Calculated properties

Ba2Y2O5 (barium yttrium oxide) (space group C2/m)
functional: r²SCAN
avg. NN distance at the Y site (5 neighbors): 2.300 Å